DFT results

borophosphosilicate glass (Si<sub>28</sub>B<sub>6</sub>P<sub>4</sub>O<sub>75</sub>, B:P:Si = 3:2:14), reaction P-O + HF → P-F + H-O of one molecule with one P-O bond, at one 1.57 Å bond picked for a low transition state and for a low product, with the attacked P bonded to 4 O, and the leaving O to 1 P and 1 Si at an angle of 151° to the bond, before the molecule comes by r2SCAN+rVV10 (remark: the glass is a bond-switching model) -> q<sub>Bader</sub>(attacked P) 3.77 e, Bader charge on the leaving O atom -1.60 e
Si<sub>32</sub>P<sub>4</sub>O<sub>74</sub> supercell representing PSG with Si/P = 8, reaction P-O + H2 → P-H + H-O of one molecule with one P-O bond, at one 1.55 Å bond picked as typical, with the attacked P bonded to 4 O, and the leaving O to 1 P and 1 Si at an angle of 145° to the bond, with the molecule beside it, before it reacts by r2SCAN+rVV10 (remark: the glass is a bond-switching model) -> q<sub>Bader</sub>(attacked P) 3.76 e, Bader charge on the leaving O atom -1.60 e, atoms-in-molecules (AIM) net charge of the molecule's attacking hydrogen -0.01 e, partial charge (Bader) on the transferred H 0.01 e